crystal & symmetry & case & theory & remark & defect formation enthalpy ΔHf [eV] \\
\hline
tetragonal Ga2Cu2Ni2TiHf & P-4m2, tetragonal & neutral Ti vacancy, relative to the pure elements, supercell of 32 atoms & r2SCAN+SOC & doubtful: it includes the strain energy of another functional's geometry & 0.34 \\
rhombohedral GaIn3ScN5 & R3m, rhombohedral & neutral N vacancy (next to 3 In and 1 Sc), relative to the pure elements, supercell of 30 atoms & r2SCAN meta-GGA & - & 2.04 \\
monoclinic AuSr6N & C2/m, monoclinic & neutral Sr vacancy (9-fold site), relative to the pure elements, supercell of 32 atoms & r2SCAN meta-GGA & - & 1.29 \\
Hf2ZrSn2S10 & Cm & neutral S vacancy (site 3 of 10), 30-atom cell, from the pure elements & r2SCAN+D3(BJ) & - & 2.89 \\
orthorhombic Sc2Ba2O5 & Ima2, orthorhombic & neutral O vacancy (6-fold site), relative to the pure elements, supercell of 36 atoms & HSE06 hybrid DFT & doubtful: it includes the strain energy of another functional's geometry & 6.64 \\
tetragonal BiYO2F2 & P-4m2, tetragonal & neutral F vacancy, relative to the pure elements, supercell of 24 atoms & r2SCAN meta-GGA & - & 5.42 \\
monoclinic MoW3S5Te3 & Pm, monoclinic & neutral S interstitial, relative to the pure elements, supercell of 24 atoms & rVV10 & - & 1.27 \\
Hf4ZnAlN2 & P-6m2 & neutral Al vacancy, 32-atom cell, from the pure elements & r2SCAN meta-GGA & - & 3.38 \\
PdNi2S4 & I41/amd & neutral Ni vacancy, 28-atom cell, from the pure elements & r2SCAN meta-GGA & - & 2.94 \\
monoclinic KPO2H2 & C2/c, monoclinic & neutral O vacancy, relative to the pure elements, supercell of 24 atoms & DFT (PBEsol) & - & 4.12 \\
Cu7Zn2 & P-62m & neutral Cu vacancy (12-fold site), 27-atom cell, Zn-rich & optPBE-vdW & doubtful: it includes the strain energy of another functional's geometry & 0.40 \\
tetragonal InAu12Mg3 & P4/mmm, tetragonal & neutral Au-on-Mg antisite (site 1 of 2), relative to the pure elements, supercell of 32 atoms & r2SCAN meta-GGA & - & 1.52 \\
tetragonal Ni9Mn2Sb & P4/mmm, tetragonal & neutral Sb-on-Mn antisite, relative to the pure elements, supercell of 48 atoms & GAM & doubtful: it includes the strain energy of another functional's geometry & -0.31 \\
hexagonal Sn3Zr5Si & P63/mcm, hexagonal & neutral Si-on-Sn antisite, relative to the pure elements, supercell of 36 atoms & DFT (PBEsol) & - & -0.10 \\
monoclinic In6P2As3Sb & C2, monoclinic & neutral Sb-on-P antisite (site 1 of 2), relative to the pure elements, supercell of 36 atoms & r2SCAN+SOC & doubtful: it includes the strain energy of another functional's geometry & 0.40 \\
monoclinic Ru3Sr2O8 & C2/m, monoclinic & neutral Sr vacancy, relative to the pure elements, supercell of 26 atoms & r2SCAN meta-GGA & doubtful & 6.67 \\
FeAl2 & Fd-3m & neutral Al-on-Fe antisite, 24-atom cell, Al-rich & DFT-LDA & doubtful: it includes the strain energy of another functional's geometry & 0.00 \\
WMo11 & Immm & neutral Mo vacancy (site 1 of 5), 24-atom cell, W-rich & HSE06 hybrid DFT & doubtful: it includes the strain energy of another functional's geometry & 3.96 \\
monoclinic Zn4CdSeTe4 & Cm, monoclinic & neutral Te vacancy (site 4 of 4), relative to the pure elements, supercell of 30 atoms & PET-OMAD-S (machine-learned potential) & - & 3.02 \\
monoclinic Pb2SrO2Cl2 & C2/m, monoclinic & neutral Sr vacancy, relative to the pure elements, supercell of 28 atoms & rVV10 & - & 7.92 \\
Ba2LiOsO6 & Fm-3m & neutral Li vacancy, 40-atom cell, from the pure elements & AM05 & doubtful: it includes the strain energy of another functional's geometry & 3.50 \\
cubic LaOH & F-43m, cubic & neutral interstitial Li atom, relative to the pure elements, supercell of 24 atoms & PBEsol+D3 & doubtful: it includes the strain energy of another functional's geometry & 1.04 \\
tetragonal Al6PtBa & P4/mmm, tetragonal & neutral Pt interstitial, relative to the pure elements, supercell of 32 atoms & MACE-MPA-0 (machine-learned potential) & - & -1.03 \\
tetragonal AuVTi2 & P42/mmc, tetragonal & neutral Ti vacancy, relative to the pure elements, supercell of 32 atoms & HSE06 hybrid DFT & doubtful: it includes the strain energy of another functional's geometry & -0.18 \\